When substitutional platinum in diamond cubic elemental silicon (net spin 0 μB at charge +2 and 1 μB at charge +1) is calculated with HISS (remark: such values missed their lab check), the relaxation energy (charge +2, from the geometry of charge +1) is 0.15 eV, the Huang Rhys factor (charge +2, from the geometry of charge +1) is 9.2, the effective phonon energy (charge +2, along the +2/+1 configuration coordinate) is 16 meV, the relaxation energy (charge +1, from the geometry of charge +2) is 0.16 eV, the Huang Rhys factor (charge +1, from the geometry of charge +2) is 9.5 and the effective phonon energy (charge +1, along the +2/+1 configuration coordinate) is 16 meV.